Computed values

amorphous-phase InGaZnO4, O atom (bonded to 2 In, 1 Ga and 1 Zn; 2.87 Å from the defect) at an O vacancy holding one H (charge +1; as H on metal; the missing O was bonded to 3 In and 1 Ga; nearest metals In at 2.2 Å, Ga at 2.3 Å, In at 2.3 Å, In at 2.7 Å and Ga at 3.6 Å) by LAK on r2SCAN geometries (remark: such values missed their lab check; a learned potential made the glass) -> ¹⁷O quadrupolar coupling constant C_Q 3.94 MHz